Simulation summary

AgCuF6 (space group P312), neutral Ag interstitial, 24-atom cell | DFT-PBEsol | net spin moment of the cell 0.998 μB | largest spin moment on one atom 0.467 μB
NaGaGeS4 (space group I-4), Fe-on-Ge substitution (Fe_{Ge}), 1 in 4 | DFT-r2SCAN | net spin moment of the cell 4 μB | largest spin moment on one atom 3.133 μB